1. a-SiBCN (8 at.% H, Si28B24N54C8H10 supercell), one NH3 molecule, min.-energy site, 1 cell, d(center–nearest atom) = 2.24 Å in pristine glass, min. contact d(N···Si) = 2.05 Å: r2SCAN+rVV10 (remark: not checked against measurements; the glass is a bond-switching model; for the intact gas, which may also react with the glass) solution energy (from the free gas, negative if bound) -1.41 eV, zero-point correction to the solution energy 0.15 eV
2. NH2⁻ + GaCl fragmentation channel in DEA to gaseous GaCl(NH2): PBE0-D3(BJ)//ωB97X-D3(BJ) (remark: not checked against measurements) thermochemical threshold energy at 0 K 0.82 eV
3. a-SiO2 with a surface OH coverage of 4.1 per nm², reaction [C2H3O2]* + Mo(NtBu)2(NMe2)2 → NMe2* + [C2H3O2]Mo(NtBu)2(NMe2) (Mo(NtBu)2(NMe2)2 = bis(tert-butylimido)bis(dimethylamido)molybdenum) at a full inhibitor layer of acetic acid (bound by AcOH + OH* → C2H3O2* + H2O; 3.4 per nm²), less one molecule per cell,, 1.45 nm² supercell: r2SCAN+rVV10 (remark: not checked against measurements; one patch of a glass that a learned potential made; the slab has a lower form) reaction energy (from the separated reactants to the adsorbed products) -1.07 eV
4. isolated neutral S–Tl atom pair, lowest state identified, spin-unrestricted SCF: scalar-relativistic r2SCAN net number of unpaired spins (0.3 Å apart) 3, net number of unpaired spins (0.35 Å apart) 3, net number of unpaired spins (0.4 Å apart) 3, net number of unpaired spins (0.45 Å apart) 1, net number of unpaired spins (0.5 Å apart) 1, net number of unpaired spins (0.6 Å apart) 1
5. the aqueous cleavage of the Si-O bond of Si(OSiH3)2(OH)-OSiH3 (a cluster model of SiO2) by HF with HCl, 3 further explicit waters, etchant at 1 mol/L, its parts already together, associative path: ωB97M-V/C-PCM//B3LYP-D4 (remark: this method missed its lab check; in ωB97M-V/SMD it lies below a neighboring minimum, so is no barrier from that side; a structure keeps a stray imaginary mode) Gibbs energy of the third transition state relative to the separated reactants (H transfer, 25 °C) 37.2 kJ/mol
6. exchange reaction YCl3(g) + AlH3(g) → YHCl2(g) + AlH2Cl(g): r2SCAN-D4//ωB97X-D3(BJ) (remark: not checked against measurements) reaction enthalpy at 298 K 70.1 kJ/mol
7. clean (110) surface of molybdenum, reaction Mo(CO)6 → Mo(CO)6* (between the inhibitors) at a full inhibitor layer of butylamine (bound by BuNH2 → C4H10N* + ½ H2; 5.9 per nm²), less one molecule per cell,, 1.54 nm² supercell, gas pressure 10 Pa: transition-state theory on rev-vdW-DF2//r2SCAN+rVV10 (remark: not checked against measurements; from a constrained structure, not a true saddle; the top may be a constrained point on the way into the layer; with estimated vibrations) log10 of the reverse rate constant in s⁻¹ (250 °C) -28.0, log10 of the reaction probability per collision (250 °C) -20.6
8. H2 adsorbed on Ru(10-15) precovered with 8.9 O per nm², 1.35 nm² cell: rev-vdW-DF2 (remark: the search may have missed a lower arrangement of the layer) net Bader charge on the adsorbate 0.06 e, work function change on adsorption -0.16 eV, highest harmonic wavenumber of the adsorbate 3295 cm-1
9. melt-quenched amorphous InGaZnO4 (quench rate 3 K/ps), O atom (bonded to 1 In, 2 Ga and 1 Zn; 2.18 Å from the defect) at an O vacancy (charge +2; the missing O was bonded to 1 In, 1 Ga and 2 Zn; nearest metals Zn at 1.8 Å, Zn at 1.8 Å, Ga at 2.7 Å, In at 3.0 Å and Zn at 3.0 Å): DFT-r2SCAN (remark: such values missed their lab check; a learned potential made the glass; includes a lasting rearrangement of the glass) quadrupole coupling C_Q of ¹⁷O -3.16 MHz, field-gradient asymmetry η 0.88
10. SrSn [Cmcm], after r2SCAN structural relaxation, unit cell with c < a < b: r2SCAN + Boltzmann transport with a constant mean free path (remark: not checked against measurements) transverse orbital magnetoresistance Δρ/ρ (averaged over three axes, with field times mean free path at 100 T nm) 0.88 %, transverse orbital magnetoresistance Δρ/ρ (averaged over three axes, with field times mean free path at 1000 T nm) 39 %, longitudinal orbital magnetoresistance Δρ/ρ (averaged over three axes, with field times mean free path at 100 T nm) 0.30 %, longitudinal orbital magnetoresistance Δρ/ρ (averaged over three axes, with field times mean free path at 1000 T nm) 7.1 %
11. interstitial H at the (101)[010] symmetric tilt grain boundary in θ-CuAl2, energetically preferred interstitial position, 0.92 nm² of boundary area per solute atom: DFT-r2SCAN (remark: not checked against measurements; a lower structure of the clean boundary exists) segregation energy from an interstitial site in bulk CuAl2 (negative if bound) -0.14 eV
12. aqueous-phase Ge–H bond breaking by F⁻ attack on a GeH(GeH3)2–H cluster representing germanium, no further explicit waters, etchant at 1 mol/L, direct path with no adduct: LC-ωPBE-D3(BJ)/SMD//B3LYP-D4 (remark: this method missed its lab check; with so few waters the separated reactants lie too high, so the etchant seems too reactive) Gibbs energy of the reactant complex relative to the separated reactants (25 °C) 17.2 kJ/mol, Gibbs energy of the product complex relative to the separated reactants (25 °C) 125.5 kJ/mol
13. hydroxylated monoclinic ZrO2(-111), with 4.5 bridging OH per nm², carrying the product of MoCl5 → MoCl4* + Cl*, reaction MoCl4* + H2 → MoHCl3* + HCl, 1.33 nm² supercell: r2SCAN+rVV10 (remark: the precursor's own reaction is doubtful; the reference surface relaxed to a lower form) length of the new Mo-H bond in the product 1.71 Å
14. Cl⁺ fragment ion production via e⁻ + AlFCl2 → AlFCl + Cl⁺ + 2e⁻ in the gas phase: PBE0-D3(BJ)//ωB97X-D3(BJ) (remark: not checked against measurements) thermochemical threshold energy at 0 K 17.80 eV
15. TaC [Fm-3m], Al migration by the vacancy mechanism, on Ta's site, paired with a vacancy of Ta: PBEsol on r2SCAN geometries (remark: not checked against measurements; activation energies built on it missed their lab check) migration barrier (in all three dimensions) 5.23 eV, top of the highest hop in which the guest moves (above the lowest guest-vacancy pair) 2.24 eV
16. gaseous GaCl3(thf), name: trichloro(tetrahydrofuran)gallium: ωB97M-V//ωB97X-D3(BJ) Ga 4s share of the extra electron's orbital in the fragmented anion 36 %, Cl 3p share of the extra electron's orbital in the fragmented anion 34 %, Ga 4p share of the extra electron's orbital in the fragmented anion 24 %, share of the extra electron's orbital in the fragmented anion that lies outside the free atoms' occupied shells 6 %, root-mean-square radius of the extra electron's orbital in the fragmented anion 2.0 Å
17. gaseous Al(SiH3), name: (silyl)aluminium: ωB97M-V//ωB97X-D3(BJ) ground-state spin multiplicity 1
18. MoF6* + H* → MoF5* + HF* on Si-terminated Mo3Si(110): RPBE//rev-vdW-DF2 activation barrier from the separately adsorbed reactants 1.79 eV
19. the gas-phase addition VOCl3 + N2H4 → V(NH2NH)(OH)Cl3: r2SCAN-D4//ωB97X-D3(BJ) (remark: not checked against measurements) reaction enthalpy at 298 K 20.7 kJ/mol
20. amorphous indium-gallium oxide (3:1 In:Ga), In atom (neighbours O at 2.10, 2.13, 2.14, 2.27, 2.28 and 2.29 Å; nearest metal In at 3.12 Å; 4.3 Å from the defect) at an O vacancy (charge +1; the missing O was bonded to 1 In and 2 Ga; nearest metals Ga at 1.7 Å, Ga at 2.2 Å, In at 2.2 Å, In at 3.2 Å and Ga at 3.2 Å): DFT-r2SCAN (remark: not checked against measurements; a learned potential made the glass; this method's Ga and In couplings were 30 to 70% too small in two measured radicals; the isotropic part lacks core polarization; this form is never the stable one in HSE06) isotropic ¹¹⁵In hyperfine coupling 116 MHz, principal ¹¹⁵In hyperfine value (smallest in size) 112 MHz, principal ¹¹⁵In hyperfine value (middle in size) 112 MHz, principal ¹¹⁵In hyperfine value (largest in size) 124 MHz
21. regular Al-Sn bond near the interface of amorphous Al2O3 on SnO(001), 0.7 Å into the SnO from interface 1, total charge 0, reaction: Al-Sn + H2O → Al-OH + H-Sn: HISS (remark: one path at one site in one model; an end point may not be fully relaxed; not checked against measurements) reverse barrier 1.62 eV
22. gaseous Ru(NMe2)2, name: bis(dimethylamido)ruthenium: r2SCAN-D4//ωB97X-D3(BJ) (remark: not checked against measurements; a ground state's spin is unsure) adiabatic electron affinity 0.80 eV, anion vertical detachment energy 1.04 eV
23. aqueous cleavage of the Si-Si bond of SiH3-SiH3 (a cluster model of silicon) by F⁻, with 3 extra explicit water molecules and 1 M etchant, via an associative route: PBE0-D3(BJ)/SMD//B3LYP-D4 (remark: this method missed its lab check; the change with temperature is unreliable) log10 of the Eyring rate per bond in s⁻¹ (80 °C, 1 mol/L of etchant) -2.6
24. gaseous Fe(acac), name: (acetylacetonato)iron: binary-encounter-Bethe (BEB) theory on Hartree-Fock orbitals with an ωB97M-V threshold (remark: not checked against measurements; Hartree-Fock's electronic state may differ from DFT's; a ground state's spin is unsure) total electron-impact ionization cross section at 8 eV 0.486 Å², total electron-impact ionization cross section at 10 eV 1.12 Å², total electron-impact ionization cross section at 12 eV 1.85 Å², total electron-impact ionization cross section at 15 eV 3.06 Å², total electron-impact ionization cross section at 20 eV 6.00 Å², total electron-impact ionization cross section at 30 eV 10.8 Å²